DFT results

| crystal | space group | case | functional | remark | result |
|---|---|---|---|---|---|
| monoclinic Rb2CdZn2O4 | C2/m, No. 12 | - | LDA | - | average volume per atom 15.3 Å^3/atom |
| tetragonal ZnTl2Se4 | I-4, No. 82 | - | r2SCAN+D3(BJ) | - | average volume per atom 27.7 Å^3/atom |
| trigonal GaAl3P3Sb | P3m1, No. 156 | - | rev-vdW-DF2 | - | average volume per atom 22.9 Å^3/atom |
| tetragonal CaZnSi2N4 | I-4, No. 82 | - | r2SCAN | without LO-TO splitting | highest-frequency Γ mode without LO–TO splitting 912 1/cm |
| monoclinic SrSnS2 | P21/m, No. 11 | - | PBEsol | - | m_e* 0.24 m_e |
| Ca2NiPdIn4 | Amm2 | - | r2SCAN | - | average volume per atom 22.0 Å^3/atom |
| rhombohedral Al4NAs2P | R3m, No. 160 | - | r2SCAN | - | minimum optical phonon frequency ω_min at the Γ point (imaginary modes negative) 66.39 1/cm |
| Pd2InAl | P4/mmm | - | N12 | - | ρ_0 × λ (∥ c) 11.46 10⁻¹⁶ Ω m² |
| tetragonal Na2CuAsS4 | I-42m, No. 121 | - | HSE06 | - | formation enthalpy -0.59 eV/atom |
| tetragonal TiPd2 | I4/mmm, No. 139 | +1% axial strain in the [100] direction | EAM (force field) | - | minimum optical phonon frequency ω_min at the Γ point (imaginary modes negative) 156.2 1/cm |
| hexagonal BaSbSi | P-6m2, No. 187 | in the BaGeSi lattice | sX-LDA | - | calculated band gap E_g 0.00 eV |
| trigonal Cd3Se2Te | P3m1, No. 156 | - | HSE06 | - | calculated E_g^dir 0.960 eV |